Calculated properties

compound, space group, case, method, remark, result
zinc monoxide, No. 186, "I1-type BSF on (0001), ε_∥ = −2% (biaxial, in-plane, tension positive)", LDA on r2SCAN geometries, not checked against measurements, fault energy per unit area 18.2 mJ/m²
4H-carborundum, No. 186, "C vacancy, 4H phase, 1×10²⁰ cm⁻³ defects on C h sites, charge state +2, without free-carrier scattering", PBEsol (partly with r2SCAN force constants) + T-matrix and Boltzmann transport, "the same calculation in r2SCAN missed its lab check on dopants that give free carriers; the defect's scattering is probably a little low; from a small supercell, whose images affect the defect strongly; a lower structure may have been missed; this charge state may not be the stable one", 300 K lattice thermal conductivity k_⊥c 177 W/m-K; lattice thermal conductivity along the c axis at room temperature 157 W/m-K
oxygen vacancy (V_O) in amorphous indium gallium oxide with In:Ga = 3:1, -, "average over sites, Fermi energy at the conduction band bottom, with respect to ½O2", DD-PBE0, a learned potential made the glass; not checked against measurements, formation energy in charge state +2 3.23 eV
amorphous phase of In-Ga-Zn-O with 3:1:1 cation stoichiometry, -, "O atom (of a hydroxyl; neighbours In at 2.14 Å (which has 4 O), In at 2.25 Å (6 O), In at 2.40 Å (6 O); H at 0.990 Å; 0.99 Å from the defect) at interstitial H (charge +1; as a hydroxyl; nearest metals In at 2.6 Å, In at 2.7 Å, In at 2.8 Å, Ga at 2.8 Å and In at 3.0 Å)", LAK ΔSCF on r2SCAN geometries, "a learned potential made the glass; without the cell's charged background, about 0.2 eV higher per unit of positive charge", O 1s core-level binding energy shift relative to the O average in the defect-free film 1.86 eV